First-principles data

Na4TlI5 (space group Immm), (010) surface, 13.2 Å film | HSE06 hybrid DFT | E_vac − E_CBM: 1.89 eV
lithium azide (LiN₃), (010)-oriented surface, 6.6 Å film | PBEsol+D3(BJ) | E_vac − E_CBM: 1.61 eV